compound; system; theory; remark; result
aqueous-phase HF2⁻ attack cleaving the Ge–N linkage of the Ge(OH)3-NHGe(OH)3 cluster representing an oxidized germanium nitride surface; microsolvated by 3 extra waters, 1 mol/L etchant, associative route; ωB97M-V/SMD//B3LYP-D4; this method missed its lab check; "Gibbs energy barrier at 25 °C (largest rise from the reactants or any minimum reached first) 27.6 kJ/mol; log10 of the Eyring rate per bond in s⁻¹ (25 °C, 1 mol/L of etchant) 8.0"
the aqueous cleavage of the Si-Si bond of SiH3-SiH3 (a cluster model of silicon) by HF with acetic acid; 3 further explicit waters, etchant at 1 mol/L, its parts already together, direct path with no adduct; LC-ωPBE-D3(BJ)/SMD//B3LYP-D4; this method missed its lab check; "Gibbs energy barrier at 25 °C (largest rise from the reactants or any minimum reached first) 118.7 kJ/mol; log10 of the Eyring rate per bond in s⁻¹ (25 °C, 1 mol/L of preassociated etchant) -8.0"
the aqueous oxidation of the Si-Si bond of Si(OH)-Si across the dimer of a nine-atom cage cut from Si(100) and capped with H (a cluster model of silicon) by H2O2; 3 further explicit waters, etchant at 1 mol/L, multistep oxidation; LC-ωPBE-D3(BJ)/SMD//B3LYP-D4; this method missed its lab check; "Gibbs energy barrier at 25 °C (largest rise from the reactants or any minimum reached first) 109.7 kJ/mol; log10 of the Eyring rate per bond in s⁻¹ (25 °C, 1 mol/L of etchant) -6.4"
the aqueous cleavage of the Si-H bond of Si-H on the dimer of a nine-atom cage cut from Si(100) and capped with H (a cluster model of silicon) by OH⁻; 3 further explicit waters, etchant at 1 mol/L, associative path; LC-ωPBE-D3(BJ)/SMD//B3LYP-D4; this method missed its lab check; "Gibbs energy barrier at 25 °C (largest rise from the reactants or any minimum reached first) 81.8 kJ/mol; log10 of the Eyring rate per bond in s⁻¹ (25 °C, 1 mol/L of etchant) -1.5"
aqueous cleavage of the Si-F bond of Si(OSiH3)(OH)2-F (a cluster model of fluorinated SiO2) by OH⁻; extra explicit waters: 3, etchant: 1 M, mechanism: associative, path: alternative to the lowest found; ωB97M-V/C-PCM//B3LYP-D4; this method missed its lab check; Gibbs energy barrier at 25 °C (largest rise from the reactants or any minimum reached first) 56.1 kJ/mol
aqueous-phase hydrolytic Si–F bond scission facilitated by HF in the SiH(SiH3)2–F cluster representing a halogen-etched Si surface; adduct-free direct pathway, 1 M etchant, 3 added explicit waters; ωB97M-V/C-PCM//B3LYP-D4; this method missed its lab check; "Gibbs energy barrier at 25 °C (largest rise from the reactants or any minimum reached first) 78.7 kJ/mol; log10 of the Eyring rate per bond in s⁻¹ (25 °C, 1 mol/L of etchant) -1.0"
aqueous Sc-O scission with F⁻ as the etching species (Sc(OH)2(H2O)-OSc(OH)2(H2O) cluster for Sc2O3); explicit solvation by 3 extra H2O, etchant conc. 1 M, alternate mechanism to the lowest found, via initial addition of the new ligand to the metal; LC-ωPBE-D3(BJ)/SMD//B3LYP-D4; "this method missed its lab check; the metal has fewer neighbors than in many solids, so may react far more easily than its film; the metal may hold too few waters; ωB97M-V's barriers on metals are below measured ones; forms with a further bridge, which can be much lower, were left out"; Gibbs energy barrier at 25 °C (largest rise from the reactants or any minimum reached first) 48.2 kJ/mol
the aqueous cleavage of the Si-O bond of Si(OSiH3)2F-OSiH3 (a cluster model of SiO2) by HO2⁻ (keeping its O-O bond); 3 further explicit waters, etchant at 1 mol/L, associative path; LC-ωPBE-D3(BJ)/SMD//B3LYP-D4; this method missed its lab check; "Gibbs energy barrier at 25 °C (largest rise from the reactants or any minimum reached first, even off the path) 70.0 kJ/mol; log10 of the Eyring rate per bond in s⁻¹ (25 °C, 1 mol/L of etchant) 0.5"
the aqueous cleavage of the Si-O bond of Si(OH)F2-OSi(OH)3 (a cluster model of SiO2) by HF; 3 further explicit waters, etchant at 1 mol/L, an alternative to the lowest path found, associative path; r²SCAN-D4/SMD//B3LYP-D4; this method missed its lab check; Gibbs energy barrier at 25 °C (largest rise from the reactants or any minimum reached first) 30.2 kJ/mol
bond-cleaving attack of water, assisted by ethylenediamine (en), on the Si–N bond of the Si3N4 cluster model Si(NHSiH3)2F-NHSiH3 in the aqueous phase; microsolvated by 3 additional waters, etchant at 1 mol L⁻¹, second alternative to the lowest-energy path found, associative mechanism; PBE0-D3(BJ)/SMD//B3LYP-D4; "this method missed its lab check; ωB97M-V's Si-N barriers are far below those from measured etch rates"; Gibbs energy barrier at 25 °C (largest rise from the reactants or any minimum reached first) 52.5 kJ/mol
the aqueous cleavage of the Ti-O bond of TiF3-OTi(OH)3 (a cluster model of TiO2) by water; 3 further explicit waters, in pure water, hydrolysis; PBE0-D3(BJ)/SMD//B3LYP-D4; "this method missed its lab check; the metal has fewer neighbors than in many solids, so may react far more easily than its film; the metal may hold too few waters; ωB97M-V's barriers on metals are below measured ones; forms with a further bridge, which can be much lower, were left out"; "Gibbs energy barrier at 25 °C (largest rise from the reactants or any minimum reached first) 52.5 kJ/mol; log10 of the Eyring rate per bond in s⁻¹ (25 °C, in pure water) 3.6"
aqueous Si-N scission with F⁻ as the etching species (Si(NH2)3-NHBH2 cluster for SiBN); microsolvated by 3 extra waters, 1 mol/L etchant, associative route; ωB97M-V/SMD//B3LYP-D4; "this method missed its lab check; ωB97M-V's Si-N barriers are far below those from measured etch rates"; "Gibbs energy barrier at 25 °C (largest rise from the reactants or any minimum reached first) 114.9 kJ/mol; log10 of the Eyring rate per bond in s⁻¹ (25 °C, 1 mol/L of etchant) -7.3; log10 of the second-order Eyring rate constant per bond in L mol⁻¹ s⁻¹ (25 °C, dilute limit) -7.3"
the aqueous cleavage of the Si-Br bond of SiH2(SiH3)-Br (a cluster model of silicon after a halogen's etch) by water (helped by HF); 3 further explicit waters, etchant at 1 mol/L, an alternative to the lowest path found, direct path with no adduct; ωB97M-V/SMD//B3LYP-D4; "this method missed its lab check; rough, as a constrained structure stands in for a saddle"; Gibbs energy barrier at 25 °C (largest rise from the reactants or any minimum reached first) 46.0 kJ/mol
hydrolytic Si–Si scission of SiH2(OH)-Si(SiH3)2GeH3, a cluster model for SiGe, in water; adduct-free direct route in pure H₂O, 3 explicit waters in addition to the reactants; ωB97M-V/SMD//B3LYP-D4; this method missed its lab check; "Gibbs energy barrier at 25 °C (largest rise from the reactants or any minimum reached first) 77.0 kJ/mol; log10 of the Eyring rate per bond in s⁻¹ (25 °C, in pure water) -0.7"
F⁻ attack on SiH(SiH3)2–H (molecular model of silicon) in water with rupture of the Si–H bond; microsolvated by 3 extra waters, 1 mol/L etchant, associative route; DLPNO-CCSD(T)/CBS//B3LYP-D4 plus ωB97M-V/SMD solvation; this method missed its lab check; "Gibbs energy barrier at 25 °C (largest rise from the reactants or any minimum reached first) 127.8 kJ/mol; log10 of the Eyring rate per bond in s⁻¹ (25 °C, 1 mol/L of etchant) -9.6"
hydrolytic Si–N scission mediated by aqueous H3PO4 in a Si(NHSiH3)3-NH2 cluster representing silicon nitride; microsolvated by 3 extra waters, 1 mol/L etchant, associative route; ωB97M-V/C-PCM//B3LYP-D4; "this method missed its lab check; ωB97M-V's Si-N barriers are far below those from measured etch rates"; "Gibbs energy barrier at 25 °C (largest rise from the reactants or any minimum reached first) 41.1 kJ/mol; log10 of the Eyring rate per bond in s⁻¹ (25 °C, 1 mol/L of etchant) 5.6"
H3O⁺-assisted cleavage of the Y–O bond by HF in water for the Y(OH)F(H2O)-OY(OH)2(H2O) cluster model of Y2O3; 3 more waters included explicitly, 1 mol dm⁻³ etchant with its components already associated, metal first takes up the new ligand; r²SCAN-D4/SMD//B3LYP-D4; "this method missed its lab check; rough, as its top isn't a saddle; the metal has fewer neighbors than in many solids, so may react far more easily than its film; the metal may hold too few waters; ωB97M-V's barriers on metals are below measured ones; forms with a further bridge, which can be much lower, were left out"; "Gibbs energy barrier at 25 °C (largest rise from the reactants or any minimum reached first) 43.5 kJ/mol; log10 of the Eyring rate per bond in s⁻¹ (25 °C, 1 mol/L of preassociated etchant) 5.2"
HF-promoted aqueous hydrolysis of SiCl3-Cl at the Si-Cl bond; microsolvated by 3 extra waters, 1 mol/L etchant, associative route; DLPNO-CCSD(T)/CBS//B3LYP-D4 plus ωB97M-V/SMD solvation; this method missed its lab check; "Gibbs energy barrier at 25 °C (largest rise from the reactants or any minimum reached first) 68.9 kJ/mol; log10 of the Eyring rate per bond in s⁻¹ (25 °C, 1 mol/L of etchant) 0.7"
acidic hydrolysis of Si(NHSiH3)2(OH)-OSiH3 (a SiON cluster model) at the Si-O bond by H3O⁺ in aqueous solution; extra explicit waters: 3, etchant: 1 M, mechanism: associative, path: alternative to the lowest found; PBE0-D3(BJ)/SMD//B3LYP-D4; this method missed its lab check; Gibbs energy barrier at 25 °C (largest rise from the reactants or any minimum reached first) 76.4 kJ/mol
aqueous cleavage of the Si-O bond of Si(OH)F2-OSiH3 (a cluster model of SiO2) by water (helped by acetic acid); microsolvated by 3 extra waters, 1 mol/L etchant, associative route; LC-ωPBE-D3(BJ)/SMD//B3LYP-D4; this method missed its lab check; "Gibbs energy barrier at 25 °C (largest rise from the reactants or any minimum reached first) 38.3 kJ/mol; log10 of the Eyring rate per bond in s⁻¹ (25 °C, 1 mol/L of etchant) 6.1"
the aqueous oxidation of the Si-H bond of SiH(SiH3)2-H (a cluster model of silicon) by HOCl; 3 further explicit waters, etchant at 1 mol/L, one-step oxidation; ωB97M-V/SMD//B3LYP-D4; "this method missed its lab check; B3LYP-D4 and ωB97M-V disagree, so the saddle may be misplaced"; "Gibbs energy barrier at 25 °C (largest rise from the reactants or any minimum reached first) 149.8 kJ/mol; log10 of the Eyring rate per bond in s⁻¹ (25 °C, 1 mol/L of etchant) -13.5; log10 of the second-order Eyring rate constant per bond in L mol⁻¹ s⁻¹ (25 °C, dilute limit) -13.5"
H3O⁺-mediated Si–C bond hydrolysis in SiF3–CH3 (low-k SiCOH cluster model) in aqueous solution; no further explicit waters, etchant at 1 mol/L, direct path with no adduct; DLPNO-CCSD(T)/CBS//B3LYP-D4 plus ωB97M-V/SMD solvation; "this method missed its lab check; with so few waters the separated reactants lie too high, so the etchant seems too reactive"; "Gibbs energy barrier at 25 °C (largest rise from the reactants or any minimum reached first) 199.8 kJ/mol; log10 of the Eyring rate per bond in s⁻¹ (25 °C, 1 mol/L of etchant) -22.2"
cleavage of the Al–O bond by aqueous H2PO4⁻ in the Al(OH)2(H2O)-OAl(OH)2(H2O) cluster model of Al2O3; 3 extra explicit H2O, [etchant] = 1 M, incoming ligand coordinates to the metal first; ωB97M-V/C-PCM//B3LYP-D4; "this method missed its lab check; the metal has fewer neighbors than in many solids, so may react far more easily than its film; the metal may hold too few waters; ωB97M-V's barriers on metals are below measured ones; forms with a further bridge, which can be much lower, were left out"; "Gibbs energy barrier at 25 °C (largest rise from the reactants or any minimum reached first) 40.3 kJ/mol; log10 of the Eyring rate per bond in s⁻¹ (25 °C, 1 mol/L of etchant) 5.7"
wet-chemical oxidation of the Si-H bond in a Si(GeH3)2(SiH3)-H cluster representing SiGe by aqueous HO2⁻; explicit solvation by 3 extra waters, 1 molar etchant, oxidation in more than one elementary step; PBE0-D3(BJ)/SMD//B3LYP-D4; this method missed its lab check; "Gibbs energy barrier at 25 °C (largest rise from the reactants or any minimum reached first) 80.4 kJ/mol; log10 of the Eyring rate per bond in s⁻¹ (25 °C, 1 mol/L of etchant) -1.3"
Si–Si bond oxidation by H2O2 in water (SiH2(OH)-Si(GeH3)3 cluster model of SiGe); 3 further explicit waters, etchant at 1 mol/L, a second alternative to the lowest path found, multistep oxidation; r²SCAN-D4/SMD//B3LYP-D4; this method missed its lab check; Gibbs energy barrier at 25 °C (largest rise from the reactants or any minimum reached first) 65.2 kJ/mol
the aqueous cleavage of the Ge-Ge bond of Ge(GeH3)(OH)2-GeH3 (a cluster model of germanium) by water (helped by F⁻); 3 further explicit waters, etchant at 1 mol/L, an alternative to the lowest path found, associative path; LC-ωPBE-D3(BJ)/SMD//B3LYP-D4; "this method missed its lab check; ωB97M-V's barriers for Ge and SiGe are far above those from measured etch rates"; Gibbs energy barrier at 25 °C (largest rise from the reactants or any minimum reached first) 134.7 kJ/mol
H3PO4-mediated Ga–Sb bond scission in the GaSb model cluster GaCl2(H2O)-SbH2 in water; adduct-free direct pathway, 1 M etchant, 3 added explicit waters; r²SCAN-D4/SMD//B3LYP-D4; "this method missed its lab check; a lower path may exist; the metal has fewer neighbors than in many solids, so may react far more easily than its film; the metal may hold too few waters; ωB97M-V's barriers on metals are below measured ones"; "Gibbs energy barrier at 25 °C (largest rise from the reactants or any minimum reached first, even off the path) 116.4 kJ/mol; log10 of the Eyring rate per bond in s⁻¹ (25 °C, 1 mol/L of etchant) -7.6"
the aqueous cleavage of the Si-O bond of Si(OSiH3)(CH3)2-OSiH3 (a cluster model of a low-k organosilicate) by HF2⁻; 3 further explicit waters, etchant at 1 mol/L, associative path; LC-ωPBE-D3(BJ)/SMD//B3LYP-D4; this method missed its lab check; "Gibbs energy barrier at 25 °C (largest rise from the reactants or any minimum reached first) 88.0 kJ/mol; log10 of the Eyring rate per bond in s⁻¹ (25 °C, 1 mol/L of etchant) -2.6"
cleavage of the Si–O bond by aqueous HF2⁻ in the Si(OH)3-OSiH3 cluster model of SiO2; microsolvated by 4 extra waters, 1 mol/L etchant, associative route; LC-ωPBE-D3(BJ)/SMD//B3LYP-D4; this method missed its lab check; "Gibbs energy barrier at 25 °C (largest rise from the reactants or any minimum reached first) 57.1 kJ/mol; log10 of the Eyring rate per bond in s⁻¹ (25 °C, 1 mol/L of etchant) 2.8"
aqueous cleavage of the Si-N bond of Si(NH2)3-NHSiH3 (a cluster model of silicon nitride) by water (helped by acetic acid); microsolvated by 3 extra waters, 1 mol/L etchant, associative route; r²SCAN-D4/SMD//B3LYP-D4; "this method missed its lab check; ωB97M-V's Si-N barriers are far below those from measured etch rates"; "Gibbs energy barrier at 25 °C (largest rise from the reactants or any minimum reached first) 25.6 kJ/mol; log10 of the Eyring rate per bond in s⁻¹ (25 °C, 1 mol/L of etchant) 8.3"
cleavage of the Si–C bond in SiF3-CH3, a molecular model of low-k organosilicate glass, by the OH⁻ ion in water; no further explicit waters, etchant at 1 mol/L, associative path; ωB97M-V/C-PCM//B3LYP-D4; "this method missed its lab check; with so few waters the separated reactants lie too high, so the etchant seems too reactive"; "Gibbs energy barrier at 25 °C (largest rise from the reactants or any minimum reached first) 153.5 kJ/mol; log10 of the Eyring rate per bond in s⁻¹ (25 °C, 1 mol/L of etchant) -14.1"
acid hydrolysis of the Si–N bond of SiF2-NH in the SiF2NH(SiH2NH)2 ring (silicon nitride cluster model) with H3O⁺ in aqueous solution; extra explicit waters: 3, etchant: 1 M, mechanism: associative, path: alternative to the lowest found; ωB97M-V/C-PCM//B3LYP-D4; "this method missed its lab check; rough, as a constrained structure stands in for a saddle; ωB97M-V's Si-N barriers are far below those from measured etch rates"; Gibbs energy barrier at 25 °C (largest rise from the reactants or any minimum reached first) 58.4 kJ/mol